First-principles data

| Crystal | Symmetry | Method | Remark | Total magnetic moment per atom [μB/atom] |
|---|---|---|---|---|
| PrMo2Si2C | P4/mmm | r2SCAN meta-GGA | 4f moments left out | 0.00 |